Computed values

HSE06 run on Zr3NbN4 (space group R-3m) (remark: doubtful: it includes the strain energy of another functional's geometry) finished: heat of formation = -1.65 eV per atom
HSE06 run on monoclinic Al3As2Sb (space group Pm, no. 6), point defect V(As)[0] (site 1 of 4), 48-atom simulation cell finished: calculated E_gap (HOMO-LUMO) = 0.163 eV, largest local spin magnetic moment μ_spin = 0.114 μB
HSE06 run on RbAu3Si (space group R3), neutral Kr interstitial, 35-atom cell, from the pure elements (remark: doubtful: it includes the strain energy of another functional's geometry) finished: defect formation energy = 3.72 eV
r2SCAN+rVV10 run on cubic Fr3FeF6 (space group Fm-3m, no. 225) finished: heat of formation = -2.90 eV per atom
r²SCAN run on hexagonal Ti3Pd3Ge2Si (space group P-62m, no. 189) finished: heat of formation = -0.77 eV per atom
HSE06 run on MgY2Te4 (space group I41/amd), P substituting for Te, 1 in 16 finished: calculated largest gap near EF = 1.175 eV
HSE06 run on Ni5Sb2 (space group P-1), Bi substituting for Sb (10-fold site), 1 in 8 finished: substitution energy = 1.10 eV
MS0 run on orthorhombic calcium orthostannate (space group Pbam, no. 55), point defect Y(Ca), 1 out of 8 (remark: doubtful: it includes the strain energy of another functional's geometry) finished: substitution energy = -0.05 eV
PBEsol run on rhombohedral Mg2Zn3STe4 (space group R3m, no. 160), (11-20) surface, slab thickness = 4.3 Å finished: surface energy per unit area = 0.30 J m-2
HSE06 run on cubic Co5Se8 (space group F-43m, no. 216), (0 0 1) surface, slab thickness = 4.8 Å (remark: doubtful: it includes the strain energy of another functional's geometry) finished: surface energy per unit area = 0.62 J m-2
AM05 run on SrPtPd2As (space group C2/m) finished: D(E) averaged from about 0.4 eV below to about 0.4 eV above EF = 0.469 states/eV per atom
LC-ωPBE run on monoclinic potassium sodium niobate (space group Pm, no. 6) finished: calculated largest gap near EF = 8.670 eV, calculated E_gap (HOMO-LUMO) = 8.670 eV
r²SCAN run on GaAl3AsSb3 (space group P3m1), (11-20) surface, 6.4 Å film finished: surface energy per unit area = 0.57 J m-2
r²SCAN run on orthorhombic W2MoAl (space group Ama2, no. 40), vanadium substitutional on Mo, 1 out of 8 finished: a = 4.983 Å, b-axis length = 6.991 Å, c-axis length = 6.992 Å, mean dopant-site bond length (CN = 14) = 2.868 Å, per-atom volume change ΔV/V0 = -0.427 %
PBEsol run on tetragonal MgNbCo2 (space group P4/mmm, no. 123) finished: net spin moment = 0.15 μB per atom
r²SCAN run on V2Pd5 (space group C2/c), (001) surface, 10.5 Å film finished: calculated bandgap energy = 0.00 eV